Q: What does RPBE on rescaled r2SCAN geometries give for a substrate-free layer, 1.07 nm thick, parallel to the (100) plane of cubic copper (Cu) (space group Fm3̄m) (6-atomic-layer slab, ordered Cl adsorption on the top side at a coverage of 7.8 × 10¹⁴ atoms/cm², conduction along [011] at 300 K) (remark: not checked against measurements)?
A: The ballistic Landauer conductance per unit width at μ − EF = -0.2 eV is 11.6 G₀/nm, the ballistic Landauer conductance per unit width at μ − EF = -0.1 eV is 9.74 G₀/nm, the ballistic Landauer conductance per unit width at μ − EF = +0.1 eV is 11.5 G₀/nm and the ballistic Landauer conductance per unit width at μ − EF = +0.2 eV is 13.1 G₀/nm.